Crystal  Case  Method  Remark  Hirshfeld-partitioned spin magnetization on Al [Bohr magnetons]  N↑ − N↓ [Bohr magnetons]
single Al atom on freestanding pristine monolayer ZrS<sub>2</sub> in the 1T phase  at the site of strongest binding  r2SCAN+rVV10  the spin state depends on the k-mesh  0.00  1